Simulation summary

When a surface Pd atom (bonded to 9 Pd, and to O of the adsorbate; 0.1 Å above the adsorbate-free surface's top heavy atom) beside intact adsorbed MoO2Cl2 on bare Pd(111) (coverage 0.95 per nm²) is calculated with r²SCAN+rVV10 (remark: at best metastable, as a reacted form is lower), the d_min(Pd–Pd) is 2.70 Å, the maximum Pd–Pd bond length is 2.90 Å and the distance from surface Pd to the bonded O atom of the adsorbate is 2.24 Å.